We ran HSE on Os on Ga's site in zinc-blende GaP (F-43m) (charge 0, spin 1/2, about C3v symmetry, nucleus: P with 4 Ga at 2.36 Å, 6.0 Å from the atom with the most spin, mean of 3 alike) (remark: the isotropic part lacks core polarization) and found that its ³¹P A-tensor principal component of least magnitude is 50.5 MHz, its middle principal phosphorus-31 HFC value by magnitude is 51.2 MHz and its ³¹P HFC Azz (principal value of largest magnitude) is 68.9 MHz.